Simulation summary

Q: What does Stillinger-Weber (force field) give for Cd4ZnSeTe4 [Cm, #8]?
A: The bulk modulus B_0 is 47 GPa.

Q: What does WC give for LaMnGe [P4/nmm, #129] (under uniaxial strain of +2% in the [001] direction)?
A: The theoretical VBM–CBM gap is 0.0 eV.

Q: What does PET-OMat-S (machine-learned potential) give for Co5Al4Sn [P4/mmm]?
A: The min. optical phonon freq. at Γ (imag. as negative) is 73.28 cm^-1.

Task: estimate the DFT (r2SCAN) result for Ta5VPt2 [P-4m2, #115].
Answer: cell parameter a 5.141 Å, unit-cell parameter c 5.081 Å, ρ_calc 16.65 g/cm3 and average nearest-neighbor distance ⟨d_NN⟩ 2.628 Å

Task: estimate the hybrid DFT (HSE06) result for ZrMoWN3 [Imm2, #44] (constrained to the ZrMoCrN3 lattice).
Answer: density of states within about 0.2 eV of the Fermi energy 0.352 states/eV per atom

Q: What does MACE-MPA-0 (machine-learned potential) give for Ti4CoPd [P4/mmm, #123] (remark: without LO-TO splitting)?
A: The maximum zone-center phonon frequency (no LO-TO splitting) is 317 cm^-1.

Q: What does DFT (PBEsol) give for Y3VCo8 [R3m, #160] (remark: doubtful)?
A: The ρ_calc is 7.886 g/cm3, the average nearest-neighbor distance ⟨d_NN⟩ is 2.548 Å, the cell parameter a is 4.893 Å, the unit-cell parameter c is 24.05 Å and the ⟨d_NN⟩ (V site, 16-fold coordination) is 2.865 Å.

Task: estimate the HSE06+D3(BJ) result for C6H14N4O4Te2 [P-1, #2] (remark: doubtful).
Answer: directionally averaged hole effective mass (harmonic mean) 1.438 m0